Simulation summary

formula, system, functional, average Li–N bond length over 4 bonds to the defect Li [angstrom], total spin magnetic moment [μ_B]
wurtzite GaN, "lithium-iron pair (Li_Ga–Fe_Ga), Cs geometry, charge q = -2", r²SCAN, 2.029, 5